Benchmark for hexagonal Pr(OH)3

Density. Calculations give 4.609 g/cm³ with PBE and 4.64 g/cm³ with r2SCAN. Experiment gives 4.69 g/cm³ and 4730 kg/m³, or 4.73 g/cm³ (hexagonal).